We ran DFT (r2SCAN) on V substituting for Mo in CaMo2O4 (space group Imma) (1 in 8) (remark: doubtful) and found that its computed largest eigenvalue gap in the neighborhood of the Fermi level is 0.630 eV and its computed gap between the highest occupied and lowest unoccupied levels is 0.246 eV. When the neutral Ni vacancy in Ca3MnNiO6 (space group R-3c) (44-site supercell) is calculated with DFT (r2SCAN) (remark: not the ground state; doubtful: the moment doesn't fit the electron count, so bands are partly filled on this k-mesh), the computed largest eigenvalue gap in the neighborhood of the Fermi level is 1.764 eV and the computed gap between the highest occupied and lowest unoccupied levels is 0.000 eV. When a Mg dopant on a Zn site in N4Sc2SnZn (space group Pm) (1-in-4 replacement) is calculated with DFT (r2SCAN), the computed largest eigenvalue gap in the neighborhood of the Fermi level is 1.313 eV and the computed gap between the highest occupied and lowest unoccupied levels is 1.313 eV. We ran mBJ on a neutral Cd-on-Zn antisite defect (site 2 of 2) in CdO6Zn5 (space group P31m) (36-site supercell) and found that its computed largest eigenvalue gap in the neighborhood of the Fermi level is 2.124 eV and its computed gap between the highest occupied and lowest unoccupied levels is 2.124 eV. We ran optB88-vdW on a Bi dopant on a Nb site in AlBa2NbO6 (space group Fm-3m) (1-in-4 replacement) and found that its computed largest eigenvalue gap in the neighborhood of the Fermi level is 1.574 eV and its computed gap between the highest occupied and lowest unoccupied levels is 1.574 eV. When Al3As7Ga4 (space group Imm2) is calculated with GW (G0W0@PBEsol), the computed largest eigenvalue gap in the neighborhood of the Fermi level is 1.732 eV and the computed gap between the highest occupied and lowest unoccupied levels is 1.732 eV. When a Te dopant on a Mg site in Al2MgO4 spinel (1-in-8 replacement) is calculated with HSEsol, the computed largest eigenvalue gap in the neighborhood of the Fermi level is 3.292 eV and the computed gap between the highest occupied and lowest unoccupied levels is 3.292 eV. We ran r2SCAN+D3(BJ) on an Ag dopant on a Zn site (next to 4 S) in S5SeZn6 (space group C222) (1-in-12 replacement) and found that its computed largest eigenvalue gap in the neighborhood of the Fermi level is 2.193 eV and its computed gap between the highest occupied and lowest unoccupied levels is 0.000 eV.